At the r2SCAN+rVV10 level, polar o-Hf₀.₅Zr₀.₅O₂ with 3.12% of the cations replaced by Ba and 1.56% of the O sites left vacant as compensation ((001) film with εxx = εyy = -1% in the film plane, one quasirandom Zr₁₆Hf₁₅BaO₆₃ supercell, monodomain, index 1 for the long axis, index 3 for the polarization direction relative to fluorite) (remark: not checked against measurements) shows an elastic constant C44 of 92 GPa, an elastic constant C55 of 93 GPa and an elastic constant C66 of 129 GPa.
At the DFT-r2SCAN level, polar Pca2₁ ZrO₂ with cation-site fractions of 9.38% Sc and 9.38% V (0 GPa, Zr₂₆Sc₃V₃O₆₄ quasirandom supercell, single configuration, single domain, 1-axis on the long axis, 3-axis on the polarization vector as defined from cubic fluorite) (remark: not checked against measurements) shows an elastic constant C44 of 69 GPa, an elastic constant C55 of 36 GPa and an elastic constant C66 of 42 GPa.
At the DFT-PBEsol level, Al- and F-doped o-ZrO₂ (Pca2₁), Al on 12.5% of cation sites and F on 6.25% of anion sites (0 GPa, Zr₂₈Al₄O₆₀F₄ quasirandom supercell, single configuration, single domain, 1-axis on the long axis, 3-axis on the polarization vector as defined from cubic fluorite) (remark: not checked against measurements; the polar phase is strongly distorted; a more distorted form of the stress-free polar phase is lower) shows an elastic constant C44 of 66 GPa, an elastic constant C55 of 27 GPa and an elastic constant C66 of 70 GPa.
According to r2SCAN+rVV10, o-ZrO₂ (Pca2₁, polar) ((101) film, -1% biaxial strain, single domain, axis 1 = long axis, axis 3 ∥ P (fluorite reference)) (remark: not checked against measurements) has an elastic constant C44 of 91 GPa, an elastic constant C55 of 96 GPa and an elastic constant C66 of 134 GPa.
According to DFT (LDA), polar o-ZrO₂ with 6.25% of the cations replaced by La and 1.56% of the O sites left vacant as compensation ((001) film with εxx = εyy = -3% in the film plane, one quasirandom Zr₃₀La₂O₆₃ supercell, monodomain, index 1 for the long axis, index 3 for the polarization direction relative to fluorite) (remark: not checked against measurements) has an elastic constant C44 of 81 GPa, an elastic constant C55 of 89 GPa and an elastic constant C66 of 128 GPa.
At the DFT-PBEsol level, o-HfO₂ (Pca2₁, polar) ((111) film, -1% biaxial strain, single domain, axis 1 = long axis, axis 3 ∥ P (fluorite reference)) (remark: not checked against measurements) shows an elastic constant C44 of 94 GPa, an elastic constant C55 of 99 GPa and an elastic constant C66 of 140 GPa.
At the DFT-PBEsol level, polar orthorhombic (Pca21) Hf0.5Zr0.5O2 with Gd on 3.12% of the cation sites, Ga on 3.12% of the cation sites and compensating vacancies on 1.56% of the O sites (stress-free, one quasi-random Hf15Zr15GdGaO63 cell, single domain, axis 1 the long one and 3 along the polarization as counted from fluorite) (remark: not checked against measurements) shows an elastic constant C44 of 74 GPa, an elastic constant C55 of 73 GPa and an elastic constant C66 of 111 GPa.
At the DFT-r2SCAN level, Pca2_1 ZrO₂:La with 6.25% La on the cation sublattice and 1.56% compensating plus 1.56% uncompensated V_O on the O sublattice (0 GPa, Zr₃₀La₂O₆₂ quasirandom supercell, single configuration, single domain, 1-axis on the long axis, 3-axis on the polarization vector as defined from cubic fluorite) (remark: not checked against measurements; the gap is narrow, which makes responses unsure) shows an elastic constant C44 of 81 GPa, an elastic constant C55 of 71 GPa and an elastic constant C66 of 101 GPa.
At the DFT (LDA) level, polar o-ZrO₂ with 12.5% of the cations replaced by La and 3.12% of the O sites left vacant as compensation (0 GPa, Zr₂₈La₄O₆₂ quasirandom supercell, single configuration, single domain, 1-axis on the long axis, 3-axis on the polarization vector as defined from cubic fluorite) (remark: not checked against measurements; the polar phase is strongly distorted) shows an elastic constant C44 of 61 GPa, an elastic constant C55 of 60 GPa and an elastic constant C66 of 78 GPa.
According to r2SCAN+rVV10, Ti-substituted Pca2₁ HfO₂, 6.25% of cation sites ((001) film with εxx = εyy = -1% in the film plane, one quasirandom Hf₃₀Ti₂O₆₄ supercell, monodomain, index 1 for the long axis, index 3 for the polarization direction relative to fluorite) (remark: not checked against measurements) has an elastic constant C44 of 99 GPa, an elastic constant C55 of 102 GPa and an elastic constant C66 of 149 GPa.
According to DFT-PBEsol, polar orthorhombic (Pca21) Hf0.5Zr0.5O2 with Be on 3.12% of the cation sites and compensating vacancies on 1.56% of the O sites ((001) film at -2% biaxial strain, one quasi-random Zr16Hf15BeO63 cell, single domain, axis 1 the long one and 3 along the polarization as counted from fluorite) (remark: not checked against measurements) has an elastic constant C44 of 83 GPa, an elastic constant C55 of 81 GPa and an elastic constant C66 of 124 GPa.
According to DFT (LDA), Al-doped ferroelectric orthorhombic HfO₂ (Pca2_1) with 12.5% of the cations substituted, the dopants clustered on neighboring sites and charge-compensating vacancies on 3.12% of the O sites (σ = 0, Hf₂₈Al₄O₆₂ simulation cell, monodomain, direction 1 = longest axis, direction 3 = +P defined from the fluorite structure) (remark: not checked against measurements) has an elastic constant C44 of 88 GPa, an elastic constant C55 of 66 GPa and an elastic constant C66 of 122 GPa.
According to r2SCAN+rVV10, ZrO₂, polar orthorhombic Pca21 structure, O sublattice 3.12% vacant with no charge compensation (Zr₃₂O₆₂ cell, single-domain (111) film at -2% equibiaxial strain, index 1 for the long axis and 3 for the direction of polarization with respect to fluorite) (remark: not checked against measurements) has an elastic constant C44 of 91 GPa, an elastic constant C55 of 102 GPa and an elastic constant C66 of 138 GPa.
At the r2SCAN+rVV10 level, C-substituted Pca2₁ ZrO₂, 6.25% of cation sites (0 GPa, Zr₃₀C₂O₆₄ quasirandom supercell, single configuration, single domain, 1-axis on the long axis, 3-axis on the polarization vector as defined from cubic fluorite) (remark: not checked against measurements) shows an elastic constant C44 of 74 GPa, an elastic constant C55 of 72 GPa and an elastic constant C66 of 102 GPa.
At the DFT-PBEsol level, Hf₀.₅Zr₀.₅O₂, polar orthorhombic Pca21 structure, O sublattice 3.12% vacant with no charge compensation ((111) film with εxx = εyy = +2% in the film plane, one quasirandom Hf₁₆Zr₁₆O₆₂ supercell, monodomain, index 1 for the long axis, index 3 for the polarization direction relative to fluorite) (remark: not checked against measurements) shows an elastic constant C44 of 79 GPa, an elastic constant C55 of 72 GPa and an elastic constant C66 of 112 GPa.
According to DFT-r2SCAN, Y,Si-codoped polar orthorhombic (Pca2_1) ZrO₂ with Y on 6.25% and Si on 3.12% of the cation sites and compensating vacancies on 1.56% of the O sites (0 GPa, Zr₂₉Y₂SiO₆₃ quasirandom supercell, single configuration, single domain, 1-axis on the long axis, 3-axis on the polarization vector as defined from cubic fluorite) (remark: not checked against measurements) has an elastic constant C44 of 69 GPa, an elastic constant C55 of 61 GPa and an elastic constant C66 of 98 GPa.